Calculated properties

N_C in γ-MoC (1 in 18) was studied in HSE06, where its DOS within ~0.4 eV of EF equals 0.146 states/eV per atom.
triclinic PdB₁₁Si₄ in P1, triclinic (close pair) was studied in r²SCAN (remark: doubtful: the reference from which the result counts may be unsound), where its binding energy Eb of the defect pair (negative for attraction) equals -4.506 eV.